According to MACE-MPA-0 (machine-learned potential), WMoCo2 (space group Cmmm) has a formation energy of 0.06 eV/atom. According to SCAN, NbNiCuAl (space group F-43m) has a calculated band gap of 0.00 eV. According to r2SCAN+rVV10, Pb3Zn3Te5Se (space group Cm) has a volume of 33.1 Å³/atom. According to SOGGA, MnCo (space group Pmma) (at 4 GPa) has a density of states within about 0.2 eV of the Fermi level of 0.952 states/eV per atom and a mean Fermi velocity of 2.838 10⁵ m/s. At the r2SCAN+rVV10 level, HfVS2Te2 (space group P-3m1) shows a calculated band gap of 0.00 eV. According to HSE03+SOC, Rb4SSe (space group P4/mmm) has a volume of 41.5 Å³/atom. According to r2SCAN+SOC, MgLaPd2 (space group R-3m) has a volume of 21.8 Å³/atom. At the CHGNet 0.3.0 (machine-learned potential) level, anti-ThCr2Si2-type Gd2BiO2 (-2% equibiaxial strain in (001)) (remark: without LO-TO splitting) shows a highest zone-center phonon of 465 cm-1. At the PBEsol level, CdZn2O3 (space group P3m1) (remark: doubtful: the gap is so narrow that the bands may be crossed or inverted) shows a calculated band gap of 0.05 eV. At the PBEsol level, TaMn2Ga (space group P4/mmm) shows a magnetic moment of 0.52 μB/atom. According to DD-PBE0, InGa3Te3S (space group P3m1) (P = 1.5 GPa) has a calculated band gap of 0.98 eV. According to BEEF-vdW, SrPtAuZn (space group R3m) (same cell size and shape as SrPtCuZn) (remark: doubtful) has a mean Fermi velocity of 7.047 10⁵ m/s. According to PBEsol, Ge5Sn3 (space group P-4m2) has a calculated band gap of 0.00 eV. According to PBEsol, HgGePAs (space group I212121) (remark: without LO-TO splitting) has a highest zone-center phonon of 344 cm-1. At the r2SCAN level, In2AgZn (space group P4mm) shows a density of states within about 0.2 eV of the Fermi level of 0.353 states/eV per atom, a Drude plasma energy (mean over directions) of 9.026 eV, a Drude plasma energy (in the basal plane) of 9.581 eV, a Drude plasma energy (along c) of 7.798 eV, a resistivity times mean free path, ρλ (mean over directions) of 8.598 10⁻¹⁶ Ω m² and a resistivity times mean free path, ρλ (in the basal plane) of 7.728 10⁻¹⁶ Ω m². According to r2SCAN, LaAuSn (space group P63mc) (-2% equibiaxial strain in (0001)) has a strain normal to the (0001) plane of 3.518 %. At the PET-OMAD-S (machine-learned potential) level, SrAgP (space group P63/mmc) shows a mean lattice thermal conductivity at 300 K of 4.298 W/(m K), a lattice thermal conductivity across the c axis at 300 K of 4.711 W/(m K), a lattice thermal conductivity along the c axis at 300 K of 3.471 W/(m K) and a mean lattice thermal conductivity at 300 K with a single isotope of each element of 4.339 W/(m K). According to SOGGA11, NaLiGeF6 (space group P312) has a calculated smallest direct gap of 7.277 eV. At the rVV10 level, MoNbS2Se2 (space group P-6m2) shows a volume of 20.6 Å³/atom. At the PBEsol level, Zn6S2Se3Te (space group P3m1) shows an elastic constant C33 of 126.9 GPa, an elastic constant C44 of 23.44 GPa, a Poisson's ratio (Hill average) of 0.308, a longitudinal speed of sound in a polycrystal of 4.484 km/s, a transverse speed of sound in a polycrystal of 2.362 km/s and an elastic Debye temperature of 279.9 K. At the rVV10 level, Ti2WMoS2Se6 (space group Pmm2) (+1% biaxial strain in the (010) plane) shows a calculated band gap of 0.00 eV. According to r2SCAN, CsRbLiInH6 (space group P3m1) (-1.6% equibiaxial strain in (0001)) has a lowest optical phonon at the zone centre (negative if imaginary) of 47.07 cm⁻¹, a mean electronic relative permittivity of 3.351, a long-wavelength refractive index (mean over directions) of 1.831 and a birefringence (extraordinary less ordinary index) of 0.061. According to HISS, Sr6Bi3IBr2 (space group C2/m) has a calculated band gap of 1.46 eV. According to DD-PBE0, RbK4CuSb2 (space group R-3m) has a calculated smallest direct gap of 1.831 eV.